First-principles data

According to r²SCAN+D3(BJ)-ATM, a neutral As-site vacancy (site 1 of 2) in In2Al3As4Sb (I-4m2) (30-atom supercell, elemental reference states) (remark: doubtful: it includes the strain energy of another functional's geometry) has a formation energy of 3.65 eV.